Q: What does LDA give for monoclinic Al3LaO6 (C2/c) (remark: doubtful: it includes the strain energy of another functional's geometry)?
A: The formation energy is -3.45 eV/atom.

Task: estimate the rVV10 result for a nanosheet of monoclinic Cr2NbSe6 (C2/m) (2-layer slab).
Answer: work function 5.56 eV

Q: What does r²SCAN+rVV10 give for Br(Te) (6-fold site) in orthorhombic CuYBaTe3 (Cmcm) (1 of 18 replaced)?
A: The substitution energy is -0.18 eV.

Q: What does HSE06 give for monoclinic Bi2BaS6 (C2/m)?
A: The theoretical band gap is 0.94 eV.

Q: What does r²SCAN give for neutral V(Y) (6-fold site) in rhombohedral Y4TeSe2 (R-3m) (supercell of 28 atoms)?
A: The mean outward shift of the defect site's first shell of neighbours is -0.043 Å and the largest shift of a host atom is 0.087 Å.

Q: What does r²SCAN give for neutral Rh(Ta) in tetragonal GaRh2Ta (P4/mmm) (supercell of 32 atoms) (remark: doubtful: the result may have an error that comes from the set-up or the analysis)?
A: The mean outward shift of the defect site's first shell of neighbours is -0.055 Å.

Task: estimate the WC result for trigonal Zr5Te6 (P-3m1).
Answer: density of states within about 0.4 eV of the Fermi level 0.623 states/eV per atom

Task: estimate the rMS-RPBEl result for a (110)-oriented monoclinic Nb3Ti3Zr surface (P21/m) (t_film = 7.7 Å).
Answer: density of states within about 0.2 eV of the Fermi level 1.350 states/eV per atom